First-principles data

r2SCAN+rVV10 gives tetragonal P42/nmc Hf0.5Zr0.5O2 with Al and Mo substituting 12.5% and 6.25% of the cations, respectively (relaxed lattice parameters and positions (zero stress), one Hf13Zr13Al4Mo2O64 SQS, no configurational averaging) (remark: the tetragonal cell is distorted, and is tetragonal only on average) an effective coordination number of Al of 4.5, a d_mean(Al), bond length of 1.851 Å, an effective coordination number of Hf of 6.4, a d_mean(Hf), bond length of 2.123 Å, an effective coordination number of Zr of 6.3 and a d_mean(Zr), bond length of 2.131 Å. r2SCAN+rVV10 predicts that zinc blende AlN with C on 2.08% of the anion sites and O on 2.08% of the anion sites (Al48CN46O cell at its equilibrium lattice parameters) has an effective coordination number of Al of 4.0, a d_mean(Al), bond length of 1.892 Å, an effective coordination number of N of 4.0, a d_mean(N), bond length of 1.891 Å, an effective coordination number of C of 4.0 and a d_mean(C), bond length of 1.891 Å. r2SCAN+rVV10 predicts that Al0.67Sc0.33N in the zinc blende structure with zinc occupying 8.33% of the cation sites and oxygen 8.33% of the anion sites (relaxed lattice parameters and positions (zero stress), one Al28Sc16Zn4N44O4 SQS, no configurational averaging) has an effective coordination number of Al of 4.0, a d_mean(Al), bond length of 1.908 Å, an effective coordination number of Sc of 4.0, a d_mean(Sc), bond length of 2.061 Å, an effective coordination number of Zn of 3.8 and a d_mean(Zn), bond length of 2.018 Å. r2SCAN+rVV10 predicts that rs-AlN with 16.7 cation% Be and 16.7 cation% Ti (relaxed lattice parameters and positions (zero stress), one Al32Be8Ti8N48 SQS, no configurational averaging) has an effective coordination number of Al of 5.9, a d_mean(Al), bond length of 2.017 Å, an effective coordination number of Ti of 5.7, a d_mean(Ti), bond length of 2.035 Å, an effective coordination number of Be of 3.3 and a d_mean(Be), bond length of 1.792 Å. r2SCAN+rVV10 gives Pbcn-phase HfO2 with Al and Mo substituting 12.5% and 6.25% of the cations, respectively (relaxed lattice parameters and positions (zero stress), one Hf26Al4Mo2O64 SQS, no configurational averaging) an effective coordination number of Al of 5.4, a d_mean(Al), bond length of 1.934 Å, an effective coordination number of Hf of 5.7, a d_mean(Hf), bond length of 2.072 Å, an effective coordination number of Mo of 5.0 and a d_mean(Mo), bond length of 1.872 Å.